clean Cu(110) surface after uptake of 1.4 H atoms/nm², 0.72 nm² surface cell by r2SCAN+rVV10 (remark: from a provisional projection) => mean H-Cu ICOHP (added H bonded to 3 Cu) -1.27 eV, mean H-Cu bond order ICOBI (added H bonded to 3 Cu) 0.17